Q: What does our DFT code (PBEsol) give for Si: the Si(001) surface with 2 C and 1 O added, structure bef5a0?
A: The energy from the start is -1.65 eV.

Q: What does GGA-PBE give for the W$_2$B (101) surface (I4/mcm, no. 140)?
A: The surface energy is 3.31 J/m².

Task: estimate the optB86b-vdW result for 6R-TaSe$_2$.
Answer: density 8.58 g/cm³, energy above competing phases 7 meV/atom and states at Fermi level 0.65 per eV per atom
In the lab, TaSe2 (α) shows a density of 8.6 g/cm³.

Task: estimate the r²SCAN result for ZrAs2O7 (P21/c).
Answer: theoretical band gap 4.90 eV

Q: What does RPBE give for the (001) surface of Mn4Al5Sn (P4/nmm)?
A: The adsorption energy of Cl by RPBE is -0.39 eV.

Task: estimate the VASP (PBEsol) result for SiC (polytype 4H, dopant Al, dopant concentration 10^17.8/cm³, growth temp. 2100 °C, anion share 1).
Answer: log10 of the holes per cm³ 17.31 and supersaturation -1.82 eV

Q: What does DD-RSH-CAM with spin-orbit coupling give for wurtzite ZnS (P63mc)?
A: The theoretical band gap is 4.12 eV.
Experiment gives it a band gap of 3.91 eV (2H, 2 K, gap at Gamma).

Q: What does r²SCAN give for YOBr (Pmmn, no. 59)?
A: The density is 4.15 g/cm³, the energy above competing phases is 62 meV/atom and the cohesive energy is 5.93 eV/atom.